| Formula | Case | Method | Remark | Result |
|---|---|---|---|---|
| hydroxylated monoclinic HfO2(-111) surface (2.3 terminal OH/nm², 2.3 bridging OH/nm²) | surface Hf atom (bonded to 6 O, and to F of the adsorbate; 1.5 Å below the adsorbate-free surface's top heavy atom; one of 2 alike) beside reacted F2 (split into 2 × F (on Hf)), coverage 0.76 per nm² | r²SCAN ΔSCF on r²SCAN+rVV10 geometries | its lab check passed, but had no case like this; other products may be lower; less sure for a transition metal in a compound | core-level Hf 4f7/2 binding-energy shift (relative to the substrate's own line) 0.10 eV; initial-state part of the Hf 4f7/2 shift (relative to the substrate's own line) -0.18 eV; final-state (screening) part of the Hf 4f7/2 shift (relative to the substrate's own line) 0.28 eV |
| hydroxyl-terminated α-Al2O3(0001) at a bridging OH coverage of 15.3 nm⁻² | Hf atom (in HfI3; bonded to 3 I, and to 3 O of the surface) of the adsorbed product of the step O-H* + HfI4 → O-HfI3* + HI, coverage 0.73 per nm² | HSE06 ΔSCF on r²SCAN+rVV10 geometries | not checked against measurements; the product may have lower forms; less sure for a transition metal in a compound | core-level Hf 4f7/2 binding-energy shift (relative to Hf bonded to 4 I in gaseous HfI4) -2.46 eV |
| α-cristobalite SiO2(101) with 4.9 single silanols per nm² | Hf atom (in Cl3H2HfO3Zr; bonded to 3 O, and to 2 O of the surface) of the adsorbed product of the step Hf-O-H* + ZrCl4 → Hf-O-ZrCl3* + HCl (earlier: HfCl4 binds at O-H and loses Cl as HCl, then H2O replaces the grafted group's Cl with OH, releasing HCl (three times)), coverage 0.61 per nm² | HSE06 ΔSCF on r²SCAN+rVV10 geometries | not checked against measurements; the product may have lower forms; less sure for a transition metal in a compound | core-level Hf 4f7/2 binding-energy shift (relative to Hf bonded to 4 Cl in gaseous HfCl4) -1.13 eV |
| Ru(0001)-(2×2) with 0.25 ML of O in hcp sites | Hf atom (bonded to 10 C and 2 Cl, and to O of the surface) of intact adsorbed HfCp2Cl2, coverage 0.99 per nm² | RPBE ΔSCF on r²SCAN+rVV10 geometries | not checked against measurements; less sure for a transition metal in a compound | core-level Hf 4f7/2 binding-energy shift (relative to Hf bonded to 2 Cl and 10 C in gaseous HfCp2Cl2, after adding the adsorbate-free surface's work function) -0.59 eV |